Compound & Case & Functional & Remark & Result \\
\hline
antipolar orthorhombic (Pbca) HfO2 with Si on 3.12% of the cation sites and uncompensated vacancies on 1.56% of the O sites & stress-free, one quasi-random Hf31SiO63 cell & r²SCAN & not checked against measurements & calculated band gap (counting any defect levels) 2.5 eV \\
polar orthorhombic (Pca21) ZrO2 with Gd on 6.25% of the cation sites and Nb on 6.25% of the cation sites & stress-free, one quasi-random Zr28Gd2Nb2O64 cell, uniform polarization reversal through the tetragonal structure & r2SCAN+rVV10 & - & mean travel of the anions relative to the cations 0.571 Å; effective charge of an anion over its travel -1.98 e \\